Calculated properties

Q: What does DFT-PBEsol give for ScZn5 [P6/mmm]?
A: The electronic density of states near the Fermi level (within about 0.2 eV) is 0.384 states/eV per atom.

Task: estimate the DFT-PBEsol result for a sheet of WMoO6 (+2% biaxial strain in its plane).
Answer: theoretical E<sub>g</sub> 1.4 eV